Ir₂Co₂TmB₄ [P4₂] | PBE | bulk modulus: 232 GPa